Computed values

A neutral C vacancy (next to 3 Hf and 3 Nb) in Hf2NbC3 (space group P-3m1) (24-atom cell) was studied in r2SCAN, where its mean outward NN displacement Δr around the defect equals 0.077 Å and its largest displacement of a host atom equals 0.097 Å. Within r2SCAN, the neutral Sr$_{i}$ defect in SrRh$_{2}$O$_{6}$ (space group P$\bar{3}$1m) (27-atom supercell) is found to have a DOS within ~0.4 eV of E$_{F}$ of 0.453 states/eV per atom, a spin polarisation in the vicinity of the Fermi level of -48.43 %, a total spin magnetic moment of the cell of 9.988 μB and a largest single-site spin moment (m$_{max}$) of 0.824 μB. A neutral Au vacancy (next to 3 In and 6 Sc) in ScAuIn (space group P-62m) (27-atom cell, from the pure elements) was studied in optB88-vdW (remark: doubtful: it includes the strain energy of another functional's geometry), where its E$_{f}$ equals 2.00 eV. Within HSE06, the neutral V$_{Pt}$ defect (site 1 of 3) in Mg$_{2}$Pt$_{4}$AlSi$_{3}$ (space group P$\bar{4}$m2) (40-atom supercell) is found to have a DOS within ~0.4 eV of E$_{F}$ of 0.349 states/eV per atom. A nanosheet of yttrium bromide (space group R$\bar{3}$) (layer count 3) was studied in HISS, where its VBM depth below vacuum equals 8.74 eV. V3Cr5 (space group P4/mmm) was studied in r²SCAN+rVV10, where its average volume per atom equals 11.8 Å^3/atom. Within r²SCAN+SOC, the neutral Au$_{Sc}$ defect (next to 6 Au, 2 Pt and 6 Sc) in Sc$_{4}$PtAu$_{3}$ (space group Pmmm) (32-atom supercell) is found to have a DOS within ~0.4 eV of E$_{F}$ of 0.573 states/eV per atom. Within r2SCAN, the Cr$_{W}$ defect (site 3 of 4) in W$_{2}$TiMoSi$_{4}$ (space group Pmm2) (1 of 8 replaced) is found to have a unit-cell parameter a of 3.116 Å, a b-axis lattice constant of 7.441 Å, a cell length c of 10.06 Å, an average bond length at the dopant site (6 nearest neighbors) of 2.495 Å and a ΔV$_{atom}$/V$_{atom}$ of -1.330 %. MgYPt$_{4}$Al$_{2}$ (space group R$\bar{3}$m) was studied in PET-OMat-S (machine-learned potential), where its average volume per atom equals 17.2 Å^3/atom. Within r²SCAN+rVV10, Sn substituting for Te (4-fold site) in Te4O9 (space group R-3) (1 in 8) (remark: doubtful: two programs disagree under rev-vdW-DF2) is found to have a cell length c of 14.46 Å. ilmenite zinc metastannate(10$\bar{1}$1) (film thickness 17.5 Å) was studied in r²SCAN+D3(BJ)-ATM, where its VBM depth below vacuum equals 7.01 eV. The neutral V$_{I}$ defect in Tl$_{2}$SeI$_{4}$ (space group I4/mmm) (28-atom supercell) was studied in r2SCAN, where its total spin magnetic moment of the cell equals 1 μB and its largest single-site spin moment (m$_{max}$) equals 0.512 μB. Within PBEsol+DMFT, MnCo$_{2}$ (space group Cmcm) is found to have a largest long-lived d-shell local moment in the paramagnetic state of 0.517 μB, an instantaneous d-shell moment (maximum over sites) of 2.144 μB and a quasiparticle mass renormalization of 1.590. Within HSE06, CaV$_{2}$O$_{5}$ (space group P2$_{1}$/m) is found to have a unit-cell parameter a of 5.008 Å, a b-axis lattice constant of 3.563 Å and a cell length c of 11.31 Å. A (110) film of Pt4Pd5Zn4 (about 14 Å thick (on the ordered crystal's own axes)) was studied in r2SCAN, where its DOS within ~0.2 eV of E$_{F}$ equals 0.551 states/eV per atom. Within r²SCAN+SOC, the Pb$_{Bi}$ defect (4-fold site) in Ba$_{2}$Pd$_{4}$SbBi$_{3}$ (space group C222) (1 of 9 replaced) (remark: doubtful: it includes the strain energy of another functional's geometry) is found to have a ΔE$_{sub}$ of 0.05 eV.